Simulation summary

With PET-MAD-S 1.6 (machine-learned potential), we obtain for NaIF6 in R-3m a lowest optical phonon at the zone centre (negative if imaginary) of -130.1 cm⁻¹. Calculations on CdSnSeTe in I-4m2 with MACE-MPA-0 (machine-learned potential) yield a lowest optical phonon at the zone centre (negative if imaginary) of -35.29 cm⁻¹. With rev-vdW-DF2, we obtain for CO$_2$ in Pnma (remark: doubtful: the pseudopotential, basis or grid may have caused an error) a lowest optical phonon at the zone centre (negative if imaginary) of 86.29 cm⁻¹. With DFT-HSE06, we obtain for TiRhAgAl in I-4m2 a lowest optical phonon at the zone centre (negative if imaginary) of 104.0 cm⁻¹. Calculations on Au$_2$CuSnTe$_4$ in I-42m with DFT-HSE06 yield a lowest optical phonon at the zone centre (negative if imaginary) of 40.61 cm⁻¹. Calculations on PuB$_{12}$ in Fm-3m with DFT-PBEsol yield a lowest optical phonon at the zone centre (negative if imaginary) of 237.0 cm⁻¹. Calculations on PdCuIn$_2$Bi$_4$ in P3m1 with PET-OMat-S (machine-learned potential) yield a lowest optical phonon at the zone centre (negative if imaginary) of 32.35 cm⁻¹. Calculations on AuMnS2 in P2/c with DFT-PBEsol yield a lowest optical phonon at the zone centre (negative if imaginary) of 53.52 cm⁻¹. With PET-OMAD-S (machine-learned potential), we obtain for KSbN2 in Fd-3m a lowest optical phonon at the zone centre (negative if imaginary) of -266.6 cm⁻¹. With DFT-PBEsol, we obtain for BaZrIrAl in F-43m a lowest optical phonon at the zone centre (negative if imaginary) of 97.63 cm⁻¹. Calculations on ordered Cd$_{0.2}$Hg$_{0.8}$Se$_{0.2}$Te$_{0.8}$ in Imm2 with DFT-PBEsol yield a lowest optical phonon at the zone centre (negative if imaginary) of 19.39 cm⁻¹. Calculations on LuSc$_2$ZnN in P4/mmm with HISS yield a lowest optical phonon at the zone centre (negative if imaginary) of 116.4 cm⁻¹.